DFT results

Calculations on NaTaWO6 (C2/c) with DFT-HSE06 yield a computed Eg of 3.37 eV.

Calculations on the (111) surface of Ta4ReN3 (Amm2) with DFT-r2SCAN yield a surface energy per unit area of 3.00 J m-2.

Calculations on Y2CoIn (P4/mmm) with DFT-r2SCAN (remark: the magnetic order is undecided) yield a net magnetic moment μ of 0.21 Bohr magnetons per atom.

With DFT-r2SCAN, we obtain for ScGdTeO₆ (P321, no. 150) an E_form of -2.72 eV/atom.